DFT results

crystal	space group	case	functional	lowest eigenvalue of the elastic dipole tensor in charge state 0 (positive for lattice expansion) [eV]	second-largest principal component of the elastic dipole tensor for charge state 0 (positive if the defect expands the lattice) [eV]	largest eigenvalue of the defect force-dipole tensor at charge 0 (positive when the defect expands the lattice) [eV]
zinc-blende InP	F-43m	Cd on In's site next to Si on In's site, in its lowest form at each charge	DD-r²SCAN	-8.0	-7.7	-7.3